Calculations on H2 adsorbed on methylated amorphous SiO2 (a model of SiOCH), with 2.8 Si-CH3 and 1.4 OH per nm², carrying the product of O-H* + Ru(dmpd)2 → O-Ru(dmpd)* + Hdmpd (1.45 nm² cell) with r²SCAN+rVV10 (remark: one patch of a glass that a learned potential made; the precursor's own reaction is doubtful; the slab may have a lower form) yield a shortest distance from the molecule's H to the surface's Ru of 1.77 Å, an elongation of the molecule's most stretched H-H bond on adsorption of 13 % and a net Bader charge of the adsorbed molecule of -0.02 e.